compound & case & theory & remark & result \\
\hline
Hf0.5Zr0.5O2:Mg (Pca2₁, 6.25% cation-site substitution, 3.12% of O sites vacant for charge balance) & film orientation (001), biaxial strain 0%, one Hf15Zr15Mg2O62 SQS, switching path: uniform, polar ↔ spacer layer swap & HSE06 on r2SCAN+rVV10 geometries & not checked against measurements & polarisation switching barrier 51.2 meV per formula unit \\
Hf0.5Zr0.5O2:Sr (Pca2₁, 3.12% cation-site substitution, 1.56% of O sites vacant for charge balance) & (111)-oriented film at 0% epitaxial strain, biaxial, one Zr16Hf15SrO63 special quasirandom structure, uniform switching through the Pbcm phase, oxygen ions passing through the cation planes & PBEsol & not checked against measurements & polarisation switching barrier 148.9 meV per formula unit; energy of the switched state relative to the initial state, with the dopant sites unchanged 0.6 meV per formula unit; spontaneous polarisation along c, taken as half the switched charge 65.1 μC/cm² \\
In and Gd co-doped wurtzite AlN (12.5% and 12.5% of cation sites, respectively) & unstressed, one Al36In6Gd6N48 SQS, uniform polarity inversion across the flat-layer hexagonal state & r2SCAN+rVV10 & not checked against measurements & polarisation switching barrier 273.5 meV per formula unit; energy of the switched state relative to the initial state, with the dopant sites unchanged 2.1 meV per formula unit; spontaneous polarisation along c, taken as half the switched charge 121.4 μC/cm² \\
wurtzite AlN with Ca on 16.7% of the cation sites and Si on 16.7% of the cation sites & (0001) film at -2% biaxial strain, one quasi-random Al32Ca8Si8N48 cell, lowest unconstrained path found for polarization reversal in 48 formula units & PBEsol & not checked against measurements & polarisation switching barrier 66.5 meV per formula unit \\
Be and Ge co-doped wurtzite GaN (16.7% and 16.7% of cation sites, respectively) & σ = 0, Ga32Be8Ge8N48 SQS (one configuration), lowest path found for P reversal of 48 f.u., no constraint on the path & r²SCAN & not checked against measurements & polarisation switching barrier 97.5 meV per formula unit \\
wz-AlN with a cation-site Y concentration of 33.3% & (0001) film, -1% biaxial strain, one Al32Y16N48 SQS, lowest-barrier unconstrained switching path found, 48 f.u. & LDA & not checked against measurements & polarisation switching barrier 30.5 meV per formula unit \\
polar orthorhombic Hf0.5Zr0.5O2 (space group Pca2_1) with 6.25% of the cations replaced by Sr and 12.5% by Ta & zero stress, one Hf13Zr13Ta4Sr2O64 SQS supercell, coherent switching, oxygen moving across the cation planes, Pbcm pathway & r²SCAN & not checked against measurements & polarisation switching barrier 155.6 meV per formula unit; energy of the switched state relative to the initial state, with the dopant sites unchanged 0.0 meV per formula unit; spontaneous polarisation along c, taken as half the switched charge 74.3 μC/cm² \\
wurtzite GaN with Mg on 25% of the cation sites and Sn on 25% of the cation sites & stress-free, one quasi-random Ga24Mg12Sn12N48 cell, uniform polarization reversal through the layered hexagonal structure & HSE06 on r2SCAN+rVV10 geometries & not checked against measurements & polarisation switching barrier 292.8 meV per formula unit \\
polar orthorhombic HfO2 (space group Pca2_1) with 6.25% of the cations replaced by La and 6.25% by Ta & (001) film, 0% biaxial strain, one Hf28La2Ta2O64 SQS, lowest-barrier unconstrained switching path found, 32 f.u. & PBEsol & not checked against measurements & polarisation switching barrier 38.1 meV per formula unit \\
noncentrosymmetric orthorhombic Pca2₁ polymorph of Hf0.5Zr0.5O2 & (101)-oriented film at +1% epitaxial strain, biaxial, one Hf16Zr16O64 special quasirandom structure, uniform switching through the Pbcm phase, oxygen ions passing through the cation planes & r2SCAN+rVV10 & not checked against measurements & polarisation switching barrier 167.5 meV per formula unit; spontaneous polarisation along c, taken as half the switched charge 68.6 μC/cm²; out-of-plane spontaneous polarization 48.9 μC/cm² \\
polar orthorhombic (Pca21) Hf0.75Zr0.25O2 with Ti on 6.25% of the cation sites & stress-free, one quasi-random Hf23Zr7Ti2O64 cell, uniform polarization reversal with oxygen crossing the cation planes, through Pbcm & r2SCAN+rVV10 & not checked against measurements & polarisation switching barrier 144.2 meV per formula unit; energy of the switched state relative to the initial state, with the dopant sites unchanged -0.3 meV per formula unit; spontaneous polarisation along c, taken as half the switched charge 68.4 μC/cm² \\
polar orthorhombic Hf0.5Zr0.5O2 (space group Pca2_1) with 6.25% of the cations replaced by Al and 6.25% by Ta & (001) film, 0% biaxial strain, one Hf14Zr14Al2Ta2O64 SQS, lowest-barrier unconstrained switching path found, 32 f.u. & PBEsol & not checked against measurements & polarisation switching barrier 33.3 meV per formula unit \\